Calculated properties

With LAK on r2SCAN geometries, we obtain for germanium-doped diamond (Fd-3m, 0.781% of C sites substituted, 1.4×10²¹ cm⁻³) (neutral dopants on a regular lattice, r2SCAN cell of the dopant-free crystal, SOC off) (remark: not checked against measurements) an energy shift upon doping of the lowest component of the split valence band maximum of -1.070 eV, a spectral weight in the lowest-energy level arising from valence band edge splitting of 8 %, a shift caused by doping in the second lowest of the levels split from the top of the valence band of 0.140 eV and a spectral weight carried by the second-lowest component of the split valence band maximum of 90 %. With r²SCAN, we obtain for 4H-SiC (P63mc) with Cd on 1.56% of the C sites (7.6×10²⁰ cm⁻³) (periodic array of neutral dopants, site beside 4 Si (hexagonal), at the undoped r2SCAN lattice, site symmetry 3m, no spin-orbit coupling) (remark: not checked against measurements) a doping-induced energy shift of the lowest VBM sublevel, majority spin of -0.109 eV, a spectral weight of the lowest majority-spin VBM-derived level of 87 %, an energy shift on doping of the second-lowest component of the split valence band maximum in the majority-spin channel of 1.769 eV and a 2nd-lowest Ev sublevel spectral weight (majority spin) of 7 %. Calculations on Mn-substituted 3C-SiC (F-43m) at a doping level of 1.5×10²¹ atoms/cm³ (3.12% of C lattice positions) (neutral-dopant supercell, cell held at the pristine r2SCAN lattice, mirror-only site symmetry, spin-orbit coupling omitted) with r²SCAN (remark: not checked against measurements; another form is close in energy, and other methods may prefer it; the valence band edge is ill-defined) yield a minority-spin VB edge shift (doped − undoped), lowest split level of -0.371 eV, a minority-spin spectral weight carried by the lowest level arising from the splitting of the valence band maximum (VBM) of 31 %, a doping-induced shift of the second-lowest level of the split valence band edge (minority spin) of -0.276 eV, a minority-spin spectral weight carried by the second-lowest level arising from the splitting of the valence band maximum (VBM) of 24 %, a doping shift of the third-lowest component of the split valence band edge, minority spin of 0.301 eV and a relative spectral weight of the third-lowest level of the split VB edge, minority spin of 16 %. With LAK on r2SCAN geometries, we obtain for InGaZnO4:Sb (R3m, 25% substitution on the Ga site, [Sb] = 3.1×10²¹ cm⁻³) (crystal with separate Ga and Zn layers, neutral dopants in a periodic supercell, undoped r2SCAN lattice parameters, Cs site symmetry, without SOC) (remark: not checked against measurements) an energy shift upon doping of the lowest component of the split valence band maximum of -0.143 eV, a spectral weight in the lowest-energy level arising from valence band edge splitting of 9 %, a shift caused by doping in the second lowest of the levels split from the top of the valence band of -0.068 eV, a spectral weight carried by the second-lowest component of the split valence band maximum of 34 %, an energy shift with doping of the third-lowest level split from the valence band edge of -0.003 eV and a share of spectral weight in the third-lowest sublevel of the split VBM of 43 %. With TASK on r2SCAN geometries, we obtain for GaP:Cd (F-43m, N_Cd = 7.7×10²⁰ cm⁻³, 3.12% of Ga sites) (neutral dopants on a regular lattice, r2SCAN cell of the dopant-free crystal, SOC off) (remark: not checked against measurements) an energy shift upon doping of the lowest component of the split valence band maximum of -0.708 eV, a spectral weight in the lowest-energy level arising from valence band edge splitting of 7 %, a shift caused by doping in the second lowest of the levels split from the top of the valence band of 0.139 eV and a spectral weight carried by the second-lowest component of the split valence band maximum of 91 %. Calculations on Zn2SnO4 (P4122) with W at 3.1×10²¹ cm⁻³ on 25% of Sn sites (neutral dopants on a regular lattice, r2SCAN cell of the dopant-free crystal, SOC off) with r²SCAN (remark: not checked against measurements; dopant states pin the Fermi level, so the carrier count is an estimate) yield a doping-induced energy shift of the lowest VBM sublevel, majority spin of -0.252 eV, a spectral weight of the lowest majority-spin VBM-derived level of 22 %, an energy shift on doping of the second-lowest component of the split valence band maximum in the majority-spin channel of -0.019 eV, a 2nd-lowest Ev sublevel spectral weight (majority spin) of 36 %, an energy shift on doping of the third-lowest valence-band-edge state, majority spin of 0.031 eV and a majority-spin weight of the third-lowest level split from the VBM of 37 %. Calculations on AlP:Ge (F-43m, N_Ge = 7.6×10²⁰ cm⁻³, 3.12% of P sites) (neutral dopant in a -43m configuration, repeated periodically, cell clamped at the dopant-free r2SCAN lattice, SO coupling ignored) with r²SCAN (remark: not checked against measurements; another form is close in energy, and other methods may prefer it; its carriers are neither clearly free nor bound; the valence band edge is ill-defined) yield a minority-spin VB edge shift (doped − undoped), lowest split level of -0.233 eV, a minority-spin spectral weight carried by the lowest level arising from the splitting of the valence band maximum (VBM) of 49 %, a doping-induced shift of the second-lowest level of the split valence band edge (minority spin) of 0.412 eV and a minority-spin spectral weight carried by the second-lowest level arising from the splitting of the valence band maximum (VBM) of 50 %. Calculations on orthorhombic Pmc2₁ MgZnO2 with Hf at 2.6×10²¹ cm⁻³ on 12.5% of Zn sites (ordered alloy, neutral dopants in a periodic supercell, undoped r2SCAN lattice parameters, without SOC) with LAK on r2SCAN geometries (remark: not checked against measurements; the host is distorted throughout the cell) yield an energy shift upon doping of the lowest component of the split valence band maximum of -0.471 eV, a spectral weight in the lowest-energy level arising from valence band edge splitting of 16 %, a shift caused by doping in the second lowest of the levels split from the top of the valence band of -0.109 eV and a spectral weight carried by the second-lowest component of the split valence band maximum of 48 %. Calculations on Be-substituted 3C-SiC (F-43m) at a doping level of 1.5×10²¹ atoms/cm³ (3.12% of C lattice positions) (neutral dopant in a -42m configuration, repeated periodically, cell clamped at the dopant-free r2SCAN lattice, SO coupling ignored) with LAK on r2SCAN geometries (remark: not checked against measurements; another form is close in energy, and other methods may prefer it; the valence band edge is ill-defined) yield a doping-induced energy shift of the lowest VBM sublevel, majority spin of -0.317 eV, a spectral weight of the lowest majority-spin VBM-derived level of 61 %, an energy shift on doping of the second-lowest component of the split valence band maximum in the majority-spin channel of 0.783 eV and a 2nd-lowest Ev sublevel spectral weight (majority spin) of 36 %. Calculations on MgZnO2 in space group Pmc2₁ with 3.12% Al substitution on the Mg sublattice, 6.6×10²⁰ cm⁻³ (ordered alloy, neutral dopants in a periodic supercell, undoped r2SCAN lattice parameters, without SOC) with LAK on r2SCAN geometries (remark: not checked against measurements) yield an energy shift upon doping of the lowest component of the split valence band maximum of -0.051 eV, a spectral weight in the lowest-energy level arising from valence band edge splitting of 29 %, a shift caused by doping in the second lowest of the levels split from the top of the valence band of 0.017 eV and a spectral weight carried by the second-lowest component of the split valence band maximum of 62 %. With HSE06 on r2SCAN+rVV10 geometries, we obtain for 2H-WSe2 (P63/mmc) with Si on 2.08% of the Se sites (6.7×10²⁰ cm⁻³) (bulk layered crystal, periodic array of neutral dopants, at the undoped r2SCAN+rVV10 lattice, no spin-orbit coupling) (remark: not checked against measurements) an energy shift upon doping of the lowest component of the split valence band maximum of -0.066 eV, a spectral weight in the lowest-energy level arising from valence band edge splitting of 90 %, a shift caused by doping in the second lowest of the levels split from the top of the valence band of 1.166 eV and a spectral weight carried by the second-lowest component of the split valence band maximum of 8 %. With LAK on r2SCAN geometries, we obtain for AlAs (space group F-43m) doped with Si to 1.4×10²¹ cm⁻³ (6.25% substitution of As) (neutral dopants on a regular lattice, r2SCAN cell of the dopant-free crystal, SOC off) (remark: not checked against measurements) an energy shift upon doping of the lowest component of the split valence band maximum of -0.506 eV, a spectral weight in the lowest-energy level arising from valence band edge splitting of 14 %, a shift caused by doping in the second lowest of the levels split from the top of the valence band of 0.254 eV and a spectral weight carried by the second-lowest component of the split valence band maximum of 85 %. With TASK on r2SCAN geometries, we obtain for MgZnO2 in space group Pmc2₁ with 3.12% Sn substitution on the Zn sublattice, 6.6×10²⁰ cm⁻³ (ordered alloy, neutral dopants in a periodic supercell, undoped r2SCAN lattice parameters, without SOC) (remark: not checked against measurements) an energy shift upon doping of the lowest component of the split valence band maximum of -0.230 eV, a spectral weight in the lowest-energy level arising from valence band edge splitting of 8 %, a shift caused by doping in the second lowest of the levels split from the top of the valence band of -0.032 eV, a spectral weight carried by the second-lowest component of the split valence band maximum of 37 %, an energy shift with doping of the third-lowest level split from the valence band edge of 0.029 eV and a share of spectral weight in the third-lowest sublevel of the split VBM of 51 %. With HSE06 on r2SCAN geometries, we obtain for O-substituted 3C-SiC (F-43m) at a doping level of 3.0×10²¹ atoms/cm³ (6.25% of Si lattice positions) (periodic neutral dopants on C2v sites, pristine r2SCAN cell, no SOC) (remark: not checked against measurements) a doping-induced energy shift of the lowest VBM sublevel, majority spin of -0.261 eV, a spectral weight of the lowest majority-spin VBM-derived level of 29 %, an energy shift on doping of the second-lowest component of the split valence band maximum in the majority-spin channel of -0.014 eV, a 2nd-lowest Ev sublevel spectral weight (majority spin) of 44 %, an energy shift on doping of the third-lowest valence-band-edge state, majority spin of 0.368 eV and a majority-spin weight of the third-lowest level split from the VBM of 16 %. Calculations on 2H-MoS2 (P63/mmc) with Hf on 4.17% of the Mo sites (7.7×10²⁰ cm⁻³) (bulk layered crystal, periodic array of neutral dopants, at the undoped r2SCAN+rVV10 lattice, no spin-orbit coupling) with HSE06 on r2SCAN+rVV10 geometries (remark: not checked against measurements; the valence band edge is ill-defined) yield an energy shift upon doping of the lowest component of the split valence band maximum of -0.651 eV, a spectral weight in the lowest-energy level arising from valence band edge splitting of 16 %, a shift caused by doping in the second lowest of the levels split from the top of the valence band of 0.249 eV and a spectral weight carried by the second-lowest component of the split valence band maximum of 82 %. Calculations on 3C-SiC (F-43m) with Mg on 3.12% of the C sites (1.5×10²¹ cm⁻³) (periodic array of neutral dopants, at the undoped r2SCAN lattice, site symmetry 3m, no spin-orbit coupling) with HSE06 on r2SCAN geometries (remark: not checked against measurements; another form is close in energy, and other methods may prefer it) yield an energy shift upon doping of the lowest component of the split valence band maximum of -0.182 eV, a spectral weight in the lowest-energy level arising from valence band edge splitting of 79 %, a shift caused by doping in the second lowest of the levels split from the top of the valence band of 1.629 eV and a spectral weight carried by the second-lowest component of the split valence band maximum of 10 %. Calculations on SiGe:V (F-43m, [V] = 1.5×10²¹ cm⁻³, 6.25% of the Si sublattice) (ordered alloy, neutral dopants in a periodic supercell, undoped r2SCAN lattice parameters, without SOC) with r²SCAN (remark: not checked against measurements) yield a doping-induced energy shift of the lowest VBM sublevel, majority spin of -0.287 eV, a spectral weight of the lowest majority-spin VBM-derived level of 77 %, an energy shift on doping of the second-lowest component of the split valence band maximum in the majority-spin channel of 1.761 eV and a 2nd-lowest Ev sublevel spectral weight (majority spin) of 15 %. Calculations on heavily Ta-doped In2O3 (Ia-3) with 1.56% substitution on the In sublattice (4.8×10²⁰ cm⁻³) (ordered array of neutral impurities, 6 nearest-neighbor O, pure host's r2SCAN lattice, local symmetry 2, spin-orbit coupling neglected) with TASK on r2SCAN geometries (remark: not checked against measurements; another form is close in energy, and other methods may prefer it) yield an energy shift upon doping of the lowest component of the split valence band maximum of -0.213 eV, a spectral weight in the lowest-energy level arising from valence band edge splitting of 19 %, a shift caused by doping in the second lowest of the levels split from the top of the valence band of -0.002 eV and a spectral weight carried by the second-lowest component of the split valence band maximum of 76 %. With TASK on r2SCAN geometries, we obtain for β-Ga2O3 (C2/m) with Mn on 8.33% of the Ga sites (3.2×10²¹ cm⁻³) (periodic array of neutral dopants, site beside 6 O, at the undoped r2SCAN lattice, site symmetry m, no spin-orbit coupling) (remark: not checked against measurements; another form is close in energy, and other methods may prefer it) a doping-induced energy shift of the lowest VBM sublevel, majority spin of -0.125 eV, a spectral weight of the lowest majority-spin VBM-derived level of 11 %, an energy shift on doping of the second-lowest component of the split valence band maximum in the majority-spin channel of 0.012 eV and a 2nd-lowest Ev sublevel spectral weight (majority spin) of 81 %. With r²SCAN, we obtain for Mn-doped Si (Fd-3m, 7.7×10²⁰ cm⁻³, 1.56 at.% substitutional Mn) (neutral dopant in a -43m configuration, repeated periodically, cell clamped at the dopant-free r2SCAN lattice, SO coupling ignored) (remark: not checked against measurements; the valence band edge is ill-defined) a doping-induced energy shift of the lowest VBM sublevel, majority spin of -0.316 eV, a spectral weight of the lowest majority-spin VBM-derived level of 58 %, an energy shift on doping of the second-lowest component of the split valence band maximum in the majority-spin channel of 0.729 eV and a 2nd-lowest Ev sublevel spectral weight (majority spin) of 38 %. Calculations on Si-substituted cubic BN (F-43m) ([Si] = 1.3×10²¹ cm⁻³, 1.56% of N sites) (neutral dopant in a 3m configuration, repeated periodically, cell clamped at the dopant-free r2SCAN lattice, SO coupling ignored) with TASK on r2SCAN geometries (remark: not checked against measurements; another form is close in energy, and other methods may prefer it) yield a doping-induced energy shift of the lowest VBM sublevel, majority spin of -0.192 eV, a spectral weight of the lowest majority-spin VBM-derived level of 82 %, an energy shift on doping of the second-lowest component of the split valence band maximum in the majority-spin channel of 1.704 eV and a 2nd-lowest Ev sublevel spectral weight (majority spin) of 9 %. Calculations on Si-substituted cubic BN (F-43m) ([Si] = 2.7×10²¹ cm⁻³, 3.12% of N sites) (neutral dopant in a 3m configuration, repeated periodically, cell clamped at the dopant-free r2SCAN lattice, SO coupling ignored) with HSE06 on r2SCAN geometries (remark: not checked against measurements; another form is close in energy, and other methods may prefer it) yield a doping-induced energy shift of the lowest VBM sublevel, majority spin of -0.503 eV, a spectral weight of the lowest majority-spin VBM-derived level of 21 %, an energy shift on doping of the second-lowest component of the split valence band maximum in the majority-spin channel of -0.444 eV, a 2nd-lowest Ev sublevel spectral weight (majority spin) of 48 %, an energy shift on doping of the third-lowest valence-band-edge state, majority spin of 1.441 eV and a majority-spin weight of the third-lowest level split from the VBM of 11 %. With r²SCAN, we obtain for GaAs (space group F-43m) doped with Sn to 1.4×10²¹ cm⁻³ (6.25% substitution of As) (neutral dopants on a regular lattice, r2SCAN cell of the dopant-free crystal, SOC off) (remark: not checked against measurements) an energy shift upon doping of the lowest component of the split valence band maximum of -0.692 eV, a spectral weight in the lowest-energy level arising from valence band edge splitting of 17 %, a shift caused by doping in the second lowest of the levels split from the top of the valence band of 0.346 eV and a spectral weight carried by the second-lowest component of the split valence band maximum of 81 %. With LAK on r2SCAN geometries, we obtain for Zn2SnO4 (P4122) with W at 1.5×10²¹ cm⁻³ on 12.5% of Sn sites (neutral dopants on a regular lattice, r2SCAN cell of the dopant-free crystal, SOC off) (remark: not checked against measurements; dopant states pin the Fermi level, so the carrier count is an estimate) a doping-induced energy shift of the lowest VBM sublevel, majority spin of -0.114 eV, a spectral weight of the lowest majority-spin VBM-derived level of 21 %, an energy shift on doping of the second-lowest component of the split valence band maximum in the majority-spin channel of 0.002 eV and a 2nd-lowest Ev sublevel spectral weight (majority spin) of 76 %. Calculations on 2H-phase MoS2 (P63/mmc) with 12.5% substitution of Zr for Mo (dopant density 2.3×10²¹ cm⁻³) (bulk layered compound, periodic impurities in the neutral charge state, lattice vectors from r2SCAN+rVV10 before doping, SOC off) with TASK on r2SCAN+rVV10 geometries (remark: not checked against measurements) yield an energy shift upon doping of the lowest component of the split valence band maximum of -0.667 eV, a spectral weight in the lowest-energy level arising from valence band edge splitting of 16 %, a shift caused by doping in the second lowest of the levels split from the top of the valence band of 0.361 eV and a spectral weight carried by the second-lowest component of the split valence band maximum of 80 %.